Calculated properties

[HSE] HfO₂ in Pca2₁, Mgᵢ (remark: the carriers may be the host's own; a lower state may be missing; the host's gap may be too narrow; this method missed its lab check): (0/2+) CTL above the VBM = 5.00 eV, (0/2+) CTL below the CBM = 1.07 eV